{"formula": "LuAlO₃", "sg": "Pnma, #62", "xc": "HSE06", "computed VBM–CBM gap [eV]": 7.74}